C_i in beta-silicon nitride (space group P63/m) (charge 0, spin 1, about Cs symmetry, nucleus: N with 3 Si at 1.71 to 1.73 Å, 3.92 Å from the atom with the most spin) was studied in hybrid DFT (HSE06), where its isotropic ¹⁴N hyperfine coupling a equals 2.48 MHz, its axial ¹⁴N hyperfine coupling b (A∥ = a + 2b) equals 0.44 MHz, its quadrupole coupling eQVzz/h of ¹⁴N equals -2.37 MHz, its field-gradient asymmetry η equals 0.07, its net spin on the atom (in its Voronoi cell) equals 0.015 electrons and its net s spin on the atom (in its PAW sphere) equals 0.002 electrons.